Computed values

According to DFT (PBEsol), tetragonal strontium copper oxide SrCu₂O₂ (I4₁/amd) has a calculated band gap of 1.73 eV. When SrCu2O2 (I41/amd) is measured, the band gap is 3.3 eV (tetragonal, direct).
According to PBE0, monoclinic thallium chromium selenide TlCr₅Se₈ (C2/m) (r2SCAN-optimized structure) has a calculated band gap of 1.53 eV.
At the G0W0@PBE level, delta-CsPbI3 (Pnma) (on the r2SCAN+rVV10 structure) shows a calculated band gap of 3.75 eV.
According to r2SCANh, monoclinic AsSeI (P2₁/c) (cell and ions relaxed in r2SCAN+rVV10) has a calculated band gap of 2.10 eV.
At the optB86b-vdW level, corundum-type Ti₂O₃ shows a calculated band gap of 0.00 eV. As measured, it has a band gap of 0.1 eV.
According to HSE06 with spin-orbit coupling, Cd4As2I3 (Pa-3) (on the r2SCAN+rVV10 structure) has a calculated band gap of 2.14 eV.
According to LAK, ferberite (FeWO₄) (DFT+U geometry obtained with the r2SCAN functional) has a calculated band gap of 0.49 eV.
According to G0W0@r2SCAN, plus r2SCAN's shift by spin-orbit coupling, CdIn2S4 (Fd-3m) (on the r2SCAN structure) has a calculated band gap of 2.34 eV. When CdIn2S4 (Fd-3m) is measured, the band gap is 2.3 eV (spinel).
At the HSE06+D3 level, orthorhombic Ba₃Tb₂P₄S₁₆ (Pbcn) (remark: 4f levels left out) shows a calculated band gap of 3.35 eV.
At the PBE0 level, the indium phosphide InP (cell and ions relaxed in r2SCAN+rVV10) shows a calculated band gap of 2.01 eV. In the lab, it shows a band gap of 1.35 eV (300 K).
At the r2SCANh level, chalcopyrite ZnSnP₂ shows a calculated band gap of 1.80 eV. Experimentally, ZnSnP2 (I-42d) has a band gap of 1.45 eV (298 K).
At the HSE06 hybrid DFT level, monoclinic Nb₃Se₅Cl₇ (P2₁/m) (cell and ions relaxed in r2SCAN+rVV10) (remark: it relaxed far from the starting structure) shows a calculated band gap of 2.00 eV. When it is measured, the band gap is 1.49 eV (monoclinic, 300 K).